DFT results

[HSE06 (relaxed in HSE06)] substitutional F at the O site in low-density amorphous InGaZnO4 (ρ = 5.53 g/cm³), at an O site originally bonded to Zn at 1.98 Å, In at 2.15 Å, In at 2.40 Å, In at 2.40 Å (remark: a learned potential made the glass; not checked against measurements; one site in one model): ΔE_rxn of O vacancy filling (½F2 reference, charge 0 → +1, EF = EC, negative when favored) = -4.02 eV, ΔE_rxn of O vacancy filling (½F2 reference, charge +2 → +1, EF = EC, negative when favored) = -3.98 eV
[HSE06] a Ge dangling bond (backed by two Si and one Ge) near the interface of SiO2 on relaxed Si0.25Ge0.75(001), 1.4 Å into the Si0.25Ge0.75 from interface 1 (remark: one site in one model; one charge is only metastable; this method failed its lab check on Si and SiC): (+1/0) charge transition level above the VBM of Si0.25Ge0.75 = -0.04 eV, trap depth below the Si0.25Ge0.75 conduction band edge, +1/0 transition = 0.87 eV, (+1/0) charge transition level above the a-SiO2 VBM = 4.31 eV, EC − Et (+1/0, a-SiO2) = 3.16 eV
[ωB97M-V//ωB97X-D3(BJ)] gaseous Si(NMe2)(OMe)2, name: (dimethylamido)dimethoxosilicon: contribution of silicon 3p atomic orbitals to the molecular orbital that loses an electron on vertical ionization = 34 %, contribution of silicon 3s atomic orbitals to the molecular orbital that loses an electron on vertical ionization = 22 %, contribution of nitrogen 2p atomic orbitals to the molecular orbital that loses an electron on vertical ionization = 18 %, contribution of oxygen 2p atomic orbitals to the molecular orbital that loses an electron on vertical ionization = 10 %, contribution of carbon 2p atomic orbitals to the molecular orbital that loses an electron on vertical ionization = 5 %, hole-orbital weight outside the occupied free-atom shells (vertical ionization) = 5 %
[ωB97M-V//r2SCAN+rVV10] δ-ZnCl2(100) surface, reaction Zn(py)* + 2 Cl* → Zn vacancy + ZnCl2(py)(g) (py = pyridine) at a top Zn atom (originally bonded to 4 Cl), 1.82 nm² cell (remark: not checked against measurements): E_des of the etch product = 2.27 eV
[optB88-vdW//r2SCAN+rVV10] amorphous SiO2 surface bearing 4.1 OH groups per nm², reaction [C5H9O2]* + HfCp(NMe2)3 → NMe2* + [C5H9O2]Hf(C5H5)(NMe2)2 (HfCp(NMe2)3 = (cyclopentadienyl)tris(dimethylamido)hafnium) at a full inhibitor layer of pivalic acid (bound by tBuCOOH + OH* → C5H9O2* + H2O; 2.8 per nm²), less one molecule per cell,, 1.45 nm² cell (remark: not checked against measurements; one patch of a glass that a learned potential made; the slab has a lower form): reaction energy before product desorption, relative to the separated reactants = -1.95 eV, reaction energy from the separated reactants to the separated products = -0.44 eV
[rev-vdW-DF2] the reaction SiCl2N(C(CH3)(NCH(CH3)2))(CH(CH3)2)* → SiClN(C(CH3)(NCH(CH3)2))(CH(CH3)2)* + Cl* on Ni-terminated δ-Ni2Si(100) (axes b < a < c) (remark: not checked against measurements): ΔE of reaction with adsorbates at infinite separation = -0.48 eV
[HSE06 ΔSCF] amorphous Al2O3 on amorphous InGaZnO4, O atom (bonded to 1 Al at 1.75 Å, 1 Zn at 1.93 Å and 1 In at 2.05 Å; 0.2 Å into the amorphous InGaZnO4 from the interface) in a stack (remark: atoms' shifts narrowly missed their lab check; one small model of the interface): O 1s BE shift (reference: mean peak position inside the amorphous InGaZnO4 film) = 0.76 eV
[scalar-relativistic r2SCAN] Sn–Pt pair (neutral atoms, isolated), lowest electronic state found, positive if the Pt end is positive: dipole moment with the atoms 0.4 Å apart = 1.64 D, dipole moment with the atoms 0.45 Å apart = 0.40 D, dipole moment with the atoms 0.5 Å apart = -1.03 D, dipole moment with the atoms 0.6 Å apart = 0.84 D, dipole moment with the atoms 0.7 Å apart = -2.03 D, dipole moment with the atoms 0.8 Å apart = -1.93 D
[r2SCAN+rVV10] hydrogen-terminated Si(001)-2×1 surface with an in-plane strain of +1.5%, neutral Sn atom on Si's site, 2.44 nm² cell: mean length of the Sn atom's bonds to the host (in the sixth atomic layer) = 2.54 Å, mean length of the Sn atom's bonds to the host (in the ninth atomic layer) = 2.54 Å
[ωB97M-V//ωB97X-D3(BJ)] the gas-phase ligand exchange TaF5 + Al(CH3)3 → Ta(CH3)F4 + Al(CH3)2F (remark: not checked against measurements): 298 K enthalpy of the transition structure for elementary step 2 of 2 on the singlet PES relative to infinitely separated reactants = -83.4 kJ mol⁻¹
[rev-vdW-DF2] clean Ru(0001), ordered monolayer of the carboxylic acid C13H10O2 (R-COOH → RCOO* + ½ H2, R = biphenyl-4-yl), 3.97 molecules per nm², 2 per cell (remark: this kind of calculation missed its lab check): ML thickness (top atom of uncoated substrate to top atom of film, leaving out H) = 11.1 angstrom
[r2SCAN+rVV10] a 6-atom Ag cluster on bare InP(110), lowest heaped or upright form: shortest Ag-Ag internuclear distance in the cluster = 2.64 angstrom, shortest bond length to surface P = 2.38 angstrom, cluster charge by Bader (QTAIM) partitioning = 0.15 e, total Hirshfeld spin moment of the cluster = 0.0 μB, adhesion energy relative to the free cluster frozen in its supported geometry (positive = bound) = 7.26 eV
[HSE06 on r2SCAN+rVV10 geometries] vacuum-separated HfO2 (010) slab containing 6 cation layers and constructed from the monoclinic structure (space group P21/c), with 1 NH3 taken up on each face per 26 Å² cell (remark: this method missed its lab check; sensitive to the arrangement of H; the k-mesh can miss a band edge): ionization energy from the bulk VBM averaged over both surfaces = 7.36 eV
[transition-state theory on rev-vdW-DF2//r2SCAN+rVV10] bare Si(001)-2×1 surface, reaction SiH3CH3(g) → SiH2CH3* + H* (dissociative adsorption) at the two atoms of one dimer (bare Si and bare Si), 2.36 nm² cell (remark: r2SCAN+rVV10 missed its lab check on barriers): lg(r/s⁻¹) per free surface site, gas → TS, 1 Torr, 400 °C = 2.6, lg(r/s⁻¹) per free surface site, gas → TS, 1 Torr, 600 °C = 2.5, lg(r/s⁻¹) per free surface site, gas → TS, 1 Torr, 800 °C = 2.5, lg(r/s⁻¹) per free surface site, gas → TS, 1 Torr, 1000 °C = 2.5, log k (base 10, s⁻¹) referenced to the adsorbed state, T = 400 °C = 9.6, log k (base 10, s⁻¹) referenced to the adsorbed state, T = 600 °C = 10.2
[RPBE//rev-vdW-DF2] NiSi(010) surface step CHCHCHCHCH(ad) → CHCHCHCCH(ad) + H(ad) (Ni/Si-terminated, cell edges b < a < c) (remark: the surface itself rearranges): activation barrier relative to the adsorbed reactant = 1.22 eV
[r2SCAN+rVV10 with PBEsol's Born charges and ε∞] rutile-phase TiO2 containing 1 In and 1 Ta in place of Ti atoms per 8 formula units, lowest arrangement found, stress-free, space group P1, the ideal rutile cell's axes a ≤ b, single domain at 0 K and fixed strain (remark: this method missed its lab check; a very soft mode makes the permittivity uncertain along one axis; functionals give different space groups; the cell is polar, so this may be a frozen ferroelectric's response; undoped rutile TiO2 comes out much too soft): average total (electronic + ionic) dielectric constant = 435, static k-value in the a direction = 570, static relative permittivity along the b axis = 610, static dielectric constant along c = 115
[B3LYP-D4/C-PCM with no outer waters] [La(SO4)(H2O)7]+ in water, capped square antiprismatic, singlet, ligand bound by 2 sulfuryl O; ligand, in any protonation state: sulfate: max. harmonic vib. freq. = 3840 cm^-1
[optB88-vdW//rev-vdW-DF2] Cp adsorbed on Al/Sc-terminated Al3Sc(111) (remark: the same calculation in rev-vdW-DF2 missed its lab check): formation energy relative to CH4(g) and H2(g) = 4.32 eV
[HSE06 ΔSCF] (001)-oriented monoclinic HfO2 on amorphous SiO2, O atom (bonded to 4 Hf at 2.10 to 2.45 Å; 2.4 Å from the defect's centre; 2.5 Å into the monoclinic HfO2 from the interface) at an O vacancy (charge +1; spin moment 1 μB; 1.5 Å into the monoclinic HfO2 from the interface) in a stack (remark: atoms' shifts narrowly missed their lab check; one small model of the interface; the mean of any spin-split line): EB(O 1s) − mean EB(O 1s, interior of defect-free monoclinic HfO2) = 0.78 eV
[HSE06] bixbyite In2O3 (Ia-3), Ga on In's site next to a vacancy of In, in the lowest form on its migration path (remark: a rival form or path lies close; not checked against measurements): relaxation volume at charge -3, Fermi level at the top of the valence band = -0.7 Å3, ΔV_rel (q = -3, EF = EC) = -18.5 Å3
[HSE06 ΔSCF on r2SCAN+rVV10 geometries] bare amorphous Al2O3, surface O atom (bonded to 2 Al; 3.7 Å below the adsorbate-free surface's top heavy atom) beside reacted HF (split into F (on Al) and H (on O)), coverage 0.90 per nm² (remark: its lab check passed, but had no case like this; one small patch, and a learned potential made the glass; other products may be lower): O 1s XPS peak position on a binding-energy scale zeroed at the adsorbate-free surface's vacuum level and calibrated with one measured line = 535.50 eV, O 1s BE shift from the substrate signal = -1.33 eV
[r2SCAN] non-crystalline Ga-Zn oxide of metal composition Ga:Zn = 1:2, O atom (bonded to 4 Zn at 1.92 to 2.00 Å), defect-free, quenched sample 2 (remark: such values missed their lab check; a learned potential made the glass): ¹⁷O C_Q = 2.05 MHz, electric field gradient asymmetry parameter = 0.06
[HSE06+rVV10 on r2SCAN+rVV10 geometries] single Ni atom on free-standing monolayer 1H-WS2 with a V_WS3 vacancy complex (one W and three neighbouring S, cut from the upper face), where it lands from above, in a periodic sheet of 77 atoms: E_HOMO vs. vacuum level on the side with the atom = -5.84 eV, ε_LUMO relative to E_vac on the atom's side = -5.03 eV
[r2SCAN] wurtzite ZnO (P63mc), Cu on Zn's site next to interstitial H, in its lowest form at each charge (remark: not checked against measurements): (+/0) defect level above the top of the valence band = 0.73 eV, pressure coefficient of the (+1/0) charge transition level with respect to the valence band edge = -11 meV/GPa, shift per unit pressure of the (+1/0) trap depth measured from the conduction band edge, EC − ET = 22 meV/GPa